Calculated properties

Crystal & Symmetry & Case & Theory & Result \\
\hline
rhombohedral YOF & - & substitutional vanadium on the yttrium site & r2SCAN & net atomic charge of V from Bader analysis, defect charge state +2 2.28 e; net atomic charge of V from Bader analysis, defect charge state +1 2.12 e; net atomic charge of V from Bader analysis, defect charge state 0 1.91 e; net atomic charge of V from Bader analysis, defect charge state -1 1.54 e; net atomic charge of V from Bader analysis, defect charge state -2 1.02 e; net atomic charge of V from Bader analysis, defect charge state -3 0.72 e \\
MgAl$_{2}$O$_{4}$ spinel & No. 227 & substitutional vanadium on the magnesium site & r2SCAN & net atomic charge of V from Bader analysis, defect charge state +3 2.30 e; net atomic charge of V from Bader analysis, defect charge state +2 2.15 e; net atomic charge of V from Bader analysis, defect charge state +1 1.90 e; net atomic charge of V from Bader analysis, defect charge state 0 1.50 e; net atomic charge of V from Bader analysis, defect charge state -1 0.96 e \\